Simulation summary

LAK + Landauer transport gives Mg at the Σ9 (221)[1-10] symmetric tilt grain boundary in bcc Mo (substitutional (Mo replaced), solute loading 1.12 atoms per nm²) (remark: the same calculation in r2SCAN missed its lab check on pure metals' clean boundaries; may not be converged) an additional specific resistance due to the solute of -0.001 fΩ m², a resistance-area product of 0.943 fΩ m², an average electron reflection coefficient of 52.1 % and an area-normalized Landauer conductance of 0.5520 ×10¹⁵ S/m².
LAK + Landauer transport predicts that Mo in place of Ti at the (113) twin boundary in C54-phase TiSi2 (2.79 solute atoms per nm², with a the shortest axis and c the longest) (remark: the same calculation in r2SCAN missed its lab check on pure metals' clean boundaries; the solute hardly binds there; the solute's site lies off the boundary plane; may not be converged) has an additional specific resistance due to the solute of 0.37 fΩ m², a resistance-area product of 2.03 fΩ m², an average electron reflection coefficient of 55.1 % and an area-normalized Landauer conductance of 0.2714 ×10¹⁵ S/m².
PBEsol + Landauer transport predicts that W on the Al site at the Σ3 (111)[1-10] symmetric tilt grain boundary of CsCl-type RuAl (areal solute density 1.62 atoms/nm²) (remark: the same calculation in r2SCAN missed its lab check on pure metals' clean boundaries; the solute hardly binds there; the solute's site lies off the boundary plane; may not be converged) has an additional specific resistance due to the solute of -0.11 fΩ m², a resistance-area product of 1.39 fΩ m², an average electron reflection coefficient of 65.8 % and an area-normalized Landauer conductance of 0.4733 ×10¹⁵ S/m².
r2SCAN + Landauer transport predicts that manganese replacing nickel at a Σ5 (210)[001] symmetrical tilt boundary in CsCl-structured NiAl (areal solute density 5.45 atoms/nm²) (remark: this method missed its lab check on pure metals' clean boundaries; the solute changed the boundary's structure; what a magnetic solute adds depends strongly on the functional; may not be converged) has an additional specific resistance due to the solute of 0.172 fΩ m², a resistance-area product of 0.990 fΩ m², an average electron reflection coefficient of 50.2 % and an area-normalized Landauer conductance of 0.5068 ×10¹⁵ S/m².